[rev-vdW-DF2] hydroxylated α-cristobalite SiO2(101) (single silanols, 4.9 OH/nm²), band of the Si-O stretch of OH bonded to Ru and Si (one mode per cell) at the reacting site after the step O-Ru(C5H5)* + HCOOH → O-Ru(O2CH)* + CpH (earlier: RuCp2 binds at O-H and loses Cp as CpH), cell covering 1.6 square nanometres (remark: the product may have lower forms): ⟨d⟩ of the stretching bonds = 1.697 Å